According to r²SCAN, the point defect Ga_Ge in SrTiGeO₅ (P2₁/c, monoclinic) (1 in every 4 substituted) (remark: doubtful: it includes the strain energy of another functional's geometry) has a substitution energy of 1.83 eV.